First-principles data

Calculations on β-Ga2O3 (C2/m) with Ta on 4.17% of the Ga sites (1.6×10²¹ cm⁻³) (periodic array of neutral dopants, site beside 6 O, at the undoped r2SCAN lattice, site symmetry m, no spin-orbit coupling) with LAK on r²SCAN geometries (remark: not checked against measurements) yield a doping-induced shift of the lowest sublevel of the split conduction band edge (majority spin) of -0.093 eV, a majority-spin spectral weight of the lowest CBM sublevel of 56 %, a shift of the second-lowest majority-spin component of the split CBM relative to the undoped CBM of 0.178 eV and a spectral weight of the second-lowest CBM-derived level (majority spin) of 42 %.
Calculations on the gas-phase abstraction Co(EtCp)2 + OH → Co(cyclo[C(CHCH3)CHCHCHCH])(EtCp) + H2O with ωB97M-V//ωB97X-D3(BJ) (remark: this method missed its lab check on activation energies) yield an enthalpic barrier at 298 K from infinitely separated reactants along the triplet reaction path of -32.0 kJ mol⁻¹.
With transition-state theory with Eckart tunneling on ωB97M-V//ωB97X-D3(BJ), we obtain for the gas-phase oxidative addition CoH(PF3)3 + CH3CH2I → CoH(C2H5)I(PF3)3 (remark: this method missed its lab check on rates; may be far slower at low pressure; backside and radical paths weren't searched) a log10 P_rxn (per collision, T = 100 °C, high-pressure limit) of -13.1, a log10 P_rxn (per collision, T = 200 °C, high-pressure limit) of -11.7, a log10 P_rxn (per collision, T = 300 °C, high-pressure limit) of -10.7 and a log10 P_rxn (per collision, T = 400 °C, high-pressure limit) of -10.1.
With HSE06 ΔSCF on r²SCAN+rVV10 geometries, we obtain for a C atom (bonded to H and 2 C) of intact adsorbed acetylacetone (enol) on fluorinated m-HfO2(001) with 7.6 bridging F/nm² (surface coverage 0.95 nm⁻²) (remark: not checked against measurements; one of several forms of this termination; the surface is metastable, as it has a lower form) a ΔEB(C 1s) relative to gas-phase acacH (C bonded to H and 2 C) of 0.66 eV.
Calculations on a C atom (in C4H12N2Sb; bonded to 3 H and N; one of 4 alike) of the adsorbed product of the step O-H* + Sb(NMe2)3 → O-Sb(NMe2)2* + HNMe2 on α-cristobalite SiO2(101) slab with single (Q3) silanols at a coverage of 4.9 nm⁻² (surface coverage 0.61 nm⁻²) with r²SCAN on r²SCAN+rVV10 geometries (remark: the product may have lower forms; less sure, as electrons probably drifted into a level that the hole pulls down) yield a Bader charge on C in the core-hole state, including the charge of the hole of -0.73 e and an adsorbate's uptake of Bader electrons in response to core ionisation (overstates the charge transfer) of 0.07.
Calculations on the band of the twist of CH2 bonded to two C (mixed with the rock of CH3 bonded to C; bend of CH bonded to two C and Ru; one mode per cell) at the reacting site after the step N-H* + Ru(EtCp)(dmpd) → N-Ru(EtCp)* + Hdmpd (dmpd = 2,4-dimethylpentadienyl) on β-Si3N4(0001) with 6.0 NH2/nm² and 6.0 NH/nm² (cell covering 1.5 square nanometres) with r²SCAN+rVV10 (remark: the product may have lower forms) yield a fraction of the band's vibrational character from the assigned motion of 50 %.
With r²SCAN, we obtain for the 11 O atoms (those within 4 Å of the defect) at an O vacancy (charge +2; the missing O was bonded to 4 In; nearest metals In at 2.4 Å, In at 2.4 Å, In at 2.6 Å, In at 2.7 Å and Ga at 3.3 Å) in amorphous In-Ga-Zn oxide (In:Ga:Zn = 3:2:1) (remark: not checked against measurements; a learned potential made the glass; includes a lasting rearrangement of the glass; without the cell's charged background, about 0.2 eV higher per unit of positive charge) a site-averaged initial-state O 1s CLBE shift relative to the same sites without the defect of 0.06 eV.
Calculations on a single Co adatom on the Cu(100) surface alloy with 25 at.% Bi in the outermost layer with transition-state theory on r²SCAN+rVV10 (remark: not checked against measurements; the adatom is metastable, as it's lower once it enters or rearranges the surface; the added element's arrangement is assumed; the prefactor is assumed, and may be tenfold off; only a scale, as the barrier is under 3 kT) yield a per-path rate constant for adatom exchange with a surface atom at 250 °C of 3.6e+11 s⁻¹ and a per-path rate constant for adatom exchange with a surface atom at 400 °C of 5.9e+11 s⁻¹.
Calculations on the first intermediate in the aqueous cleavage of the Ga-O bond of Ga(OH)2(H2O)-OSn(OH)3 (a cluster model of an oxide of In, Ga, Zn or Sn, such as IGZO or ITO) by HF2⁻ (3 further explicit waters, etchant at 1 mol/L, a path on which the metal first binds the new group; at this point: with the bond whole and a new group other than water on the metal) with ωB97M-V/SMD//B3LYP-D4 yield a Wiberg bond index of the Ga–O bond to the leaving group of 0.43, an IAO charge on the central Ga atom of 1.32 e, an intrinsic atomic orbital (IAO) charge of the departing oxygen of -0.84 e and a new-bond Ga–F Wiberg index of 0.48.
With rev-vdW-DF2, we obtain for the NH3 + I → NH2 + HI reaction with all species adsorbed on Co/Si-terminated CoSi2(110) a N-H bond length in the transition state (breaking bond) of 2.17 Å, a length of the forming H-I bond in the transition state of 1.66 Å, an absolute value of the transition-state imaginary frequency, frozen slab of 93 cm⁻¹, a net Bader charge of the adsorbate at the transition state of -0.58 e and a ZPE(TS) − ZPE(reactant state) of -0.19 eV.
Calculations on a single Mn adatom on Ni(111) under 1.5% of biaxial compression with r²SCAN+rVV10 (remark: not checked against measurements) yield a minimum activation energy for surface diffusion by hopping of 0.067 eV.
With HSE06 + transition-state theory with r²SCAN prefactors, we obtain for a V_O with two trapped H atoms in a-InGaZnO4 quenched at 3 K/ps (average over sites) (remark: a learned potential made the glass; not checked against measurements; in r2SCAN it would probably ionise first at some sites) a log₁₀ Γ (Γ in s⁻¹), minimum-barrier H hop between metal sites, charge 0, T = 100 °C of 3.8.